DFT results

compound; symmetry; theory; remark; magnetic moment per atom [μB/atom]
SnGeSe₂; #160; vdW-DF-cx; -; 0.0
cotunnite-type thorium disulphide; -; optB86b-vdW; -; 0.0
Hf2SiN; P63/mmc; r2SCAN meta-GGA; -; 0.0
ZnAl2GeN4; I-42m; HSEsol; -; 0.0
pyrite-type platinum diphosphide; #205; r2SCAN meta-GGA; -; 0.0
Ti₃NbAl₂; #164; r²SCAN+rVV10; -; 0.0
cubic boron monoarsenide; -; r²SCANh; -; 0.0
La₃Co₂Sn₇; #65; r2SCAN meta-GGA; -; 0.1
AgGe₂Te₃; #2; r²SCAN+rVV10; -; 0.0
CsCr₂Se₄; #10; r2SCAN meta-GGA; the magnetic order is undecided; 0.8
Sr2CuWO6; I4/m; r²SCAN+U; -; 0.0
ZrGeSb; #129; r2SCAN meta-GGA; -; 0.0
BiPdSe; #216; r²SCAN+rVV10; -; 0.0
alpha-Zr2O(PO4)2; C2/m; r2SCAN meta-GGA; -; 0.0
ScTe3; P21/m; r²SCAN+rVV10; -; 0.0
Bi₂Sn₄Se₇; #12; r²SCAN+rVV10; -; 0.0
KCuTe₂; #14; r2SCAN meta-GGA; -; 0.0
Sr₂RhCu; #194; vdW-DF3-opt2; -; 0.0
ferroelectric lithium metatantalate; -; HSE06 hybrid DFT; -; 0.0
Ta4W; I4/m; r²SCAN+rVV10; -; 0.0
AsTeSe2; P1; HSEsol; -; 0.0
MnFe₅Al₆; #123; r2SCAN meta-GGA; -; 0.0
La₄Ga₂Sn₅; #10; r²SCAN+rVV10; -; 0.0
CaMoN3; C2/m; r2SCAN meta-GGA; -; 0.0
TiTaSbO6; Cc; r²SCANh; -; 0.0
Cu2MgSnSe4; I-4; r²SCANh; -; 0.0
Rb₃MgH₅; #140; r2SCAN meta-GGA; -; 0.0
Mg₂ZnAs₂; #156; r2SCAN meta-GGA; -; 0.0
NdTbS₃; #62; r2SCAN meta-GGA; 4f moments left out; 0.0
Li2Cu3; P-1; r²SCAN+rVV10; -; 0.0
Y5AgTe4; I4/m; r2SCAN meta-GGA; -; 0.0
LiLa₄NiO₈; #65; r²SCAN+U; -; 0.0